DFT results

gaseous ZrCl2(OMe)2, name: dichlorodimethoxozirconium; binary-encounter-Bethe (BEB) theory on Hartree-Fock orbitals with an ωB97M-V threshold (remark: not checked against measurements; Hartree-Fock's electronic state may differ from DFT's); total electron-impact ionization cross section Q_ion(100 eV): 17.9 Å²; total electron-impact ionization cross section Q_ion(200 eV): 14.5 Å²; total electron-impact ionization cross section Q_ion(500 eV): 8.61 Å²; total electron-impact ionization cross section Q_ion(1000 eV): 5.25 Å²